We ran r2SCAN on silicon [Fd-3m] ([210] tensile deformation with full transverse and shear relaxation) and found that its d_min(Si–Si) at peak stress (neighbor pairs of the unstrained lattice) is 2.36 Å and its length of the longest original Si–Si bond at the stress maximum is 2.57 Å.